Task: estimate the r2SCAN+rVV10 result for a Mo atom (bonded to 6 C) of intact adsorbed Mo(CO)6 on hydroxylated (0001) slab of wurtzite ZnO (bridging OH: 5.6 nm⁻²) (coverage 0.92 per nm²) (remark: the slab has an unscreened polarization field; a bond of the surface opens).
Answer: length of the shortest molybdenum–carbon bond 1.98 Å, d$_{max}$(Mo–C) 2.24 Å and z − z(top heavy atom of the adsorbate-free surface) 2.6 Å